{"formula": "CdCu2SiSe4", "sg": "I-42m, #121", "xc": "GGA-PBEsol", "bulk modulus B [GPa]": 70}